Calculated properties

r2SCAN+rVV10 run on Zn2InPN4 (Pmn21, no. 31), (010)-oriented surface finished: ionisation energy = 5.23 eV
r²SCAN run on YAgSe2 (P212121), (001) surface finished: ionisation energy = 6.04 eV
r2SCAN+rVV10 run on monoclinic lithium metavanadate (C2/c, no. 15), (110)-oriented surface finished: ionisation energy = 8.63 eV
r²SCAN run on Ca2TaMoO6 (P21/m, no. 11), (10-1)-oriented surface finished: ionisation energy = 2.24 eV
r2SCAN+rVV10 run on high carnegieite (NaAlSiO4), (110)-oriented surface finished: ionisation energy = 5.93 eV
r2SCAN+U+rVV10 run on KGdCuO3 (C2/m), (001) surface finished: ionisation energy = 2.18 eV
r2SCAN+rVV10 run on rubidium cadmium tribromide (Pnma, no. 62), (101)-oriented surface finished: ionisation energy = 6.37 eV
r²SCAN run on Sr2MgH6 (P-3m1, no. 164), (0001)-oriented surface finished: ionisation energy = 3.91 eV
r²SCAN run on yttrium vanadate (I41/amd, no. 141), (100)-oriented surface finished: ionisation energy = 7.57 eV
r²SCAN run on ordered Mg0.75Cd0.25Se (Pmn21, no. 31), (010)-oriented surface finished: ionisation energy = 6.44 eV
r²SCAN run on K2Zn3SiP4 (Ibam, no. 72), (001)-oriented surface finished: ionisation energy = 2.05 eV
r²SCAN run on TiVO3 (R3c, no. 161), (11-20)-oriented surface finished: ionisation energy = 4.27 eV